Computed values

compound & space group & functional & result \\
\hline
Ge$_{2}$SSe$_{3}$Y$_{6}$ & P-1 & OFR2 & DOS within ~0.4 eV of E$_{F}$ 0.291 states/eV per atom \\
GeSSe$_{3}$Sn & C2/m & vdW-DF-cx & computed occupied-unoccupied gap 0.166 eV \\